Calculated properties

α-cristobalite SiO₂(101) slab bearing 4.9 single silanols (≡Si-OH) per square nanometer of surface, band of the Hf-O stretch of OH bonded to Hf (mixed with the bend of OH bonded to Hf; the lower in wavenumber of 2 such; 2 modes per cell) at the reacting site before the step Hf-O-H* + HfCl4 → Hf-O-HfCl3* + HCl (earlier: HfCl4 binds at O-H and loses Cl as HCl, then H2O replaces the grafted group's Cl with OH, releasing HCl (three times)), simulation cell of 1.6 nm²
functional: rev-vdW-DF2
remark: such values missed their lab check in r2SCAN+rVV10
harmonic wavenumber (intensity-weighted mean): 531 cm-1